{"compound": "gaseous CrO2(OEt)2", "system": "name: diethoxodioxochromium", "method": "ωB97X-D3(BJ)", "Hirshfeld charge of the chromium atom [e]": 0.78, "stockholder (Hirshfeld) charge on each O atom attached solely to the central Cr [e]": -0.30, "Hirshfeld charge on one –OCH2CH3 ligand [e]": -0.09}